Calculated properties

α-cristobalite SiO<sub>2</sub>(101) with 4.9 single Si-OH groups per nm², etch step (*NH)2(*O)SiF + H2O(g) → (*NH)(*O)SiF(OH) + *NH2 (H2O breaking the Si-N back bond; NH in place of two of the site's O neighbours), 1.63 nm² cell by transition-state theory on r2SCAN+rVV10 (remark: this method missed its lab check on barriers) → log10 of the rate per empty site in s⁻¹ for gas-phase reactant at 1 Torr crossing the barrier at 25 °C -10.5, log10 of the rate per empty site in s⁻¹ for gas-phase reactant at 1 Torr crossing the barrier at 250 °C -5.3, log10 of the rate per empty site in s⁻¹ for gas-phase reactant at 1 Torr crossing the barrier at 600 °C -2.4, log10 of the unimolecular rate constant in s⁻¹ at 25 °C, adsorbed state to transition state -9.9, log10 of the unimolecular rate constant in s⁻¹ at 250 °C, adsorbed state to transition state -0.5, log10 of the unimolecular rate constant in s⁻¹ at 600 °C, adsorbed state to transition state 4.5
an isolated pair of neutral Al and V atoms, lowest electronic state found by scalar-relativistic r2SCAN → highest occupied orbital eigenvalue ε<sub>H</sub> at 0.15 Å -5.28 eV, highest occupied orbital eigenvalue ε<sub>H</sub> at 0.2 Å -4.66 eV, highest occupied orbital eigenvalue ε<sub>H</sub> at 0.25 Å -4.63 eV, highest occupied orbital eigenvalue ε<sub>H</sub> at 0.3 Å -4.63 eV, highest occupied orbital eigenvalue ε<sub>H</sub> at 0.35 Å -3.62 eV, highest occupied orbital eigenvalue ε<sub>H</sub> at 0.4 Å -4.05 eV
clean Cu(111), pentakis(dimethylamido)tantalum adsorbed on a full inhibitor layer of butanethiol (bound by BuSH → C4H9S* + ½ H2; 6.1 per nm²), 1.48 nm² cell, gas at 10 Pa by transition-state theory on r2SCAN+rVV10 (remark: not checked against measurements; with estimated vibrations) → lg θ<sub>eq</sub> for molecular adsorption at 250 °C, with no reactions considered -11.8
single W adatom on W(110) under 1.5% biaxial tensile strain by RPBE (remark: not checked against measurements) → lowest hopping diffusion barrier 0.940 eV
InGaZnO<sub>4</sub> in P2/m, Ga-site vacancy, Ga and Zn ordered in rows, charge -2, spin 1/2, about Cs symmetry, nucleus: Zn with 4 O at 1.95 to 2.01 Å, 1.97 Å from the atom with the most spin, mean of 2 alike by DD-PBE0 on HSE06 geometries (remark: this charge is never the stable one; a lower, rearranged state exists; the state is in doubt) → site spin magnetisation (Voronoi-cell integration) 0.007 electrons
freestanding (011)-oriented Hf<sub>0.5</sub>Zr<sub>0.5</sub>O<sub>2</sub> thin film 8 cation layers thick, cut from the ferroelectric orthorhombic Pca2_1 phase, polar axis c, Hf and Zr in alternate planes, with 1 × (OH⁻ added on the positive face and H⁺ added on the negative face) per 37 Å² cell by HSE06 on r2SCAN+rVV10 geometries (remark: not checked against measurements; rough, as the bare film leaves this phase) → H<sub>2</sub>O adsorption energy per pair of charges placed on the faces, relative to the clean slab (negative if exothermic) -0.748 eV
La<sub>6</sub>Pd<sub>13</sub>Zn<sub>4</sub> in Im-3m, r2SCAN structure by LAK + Boltzmann transport with a constant mean free path (remark: not checked against measurements) → Δρ<sub>⊥</sub>/ρ<sub>0</sub> (orbital, averaged over three axes, Bλ = 100 T·nm) 2.5 %, Δρ<sub>⊥</sub>/ρ<sub>0</sub> (orbital, averaged over three axes, Bλ = 1000 T·nm) 63 %, longitudinal orbital magnetoresistance Δρ/ρ at Bℓ = 100 T nm, averaged over three axes 2.3 %, longitudinal orbital magnetoresistance Δρ/ρ at Bℓ = 1000 T nm, averaged over three axes 41 %
aqueous half-reaction [Sn(C6H4O2)(OH)2(H2O)2] + 2 H⁺ + 2 e⁻ ⇌ [Sn(C6H4O2)(H2O)2] + 2 H2O, ligand, in any protonation state: catecholate by r2SCAN-D4/SMD//B3LYP-D4 with 12 explicit outer waters (remark: the method's mean absolute error on like measurements is 0.30 V) → standard redox potential (vs. SHE) 0.00 V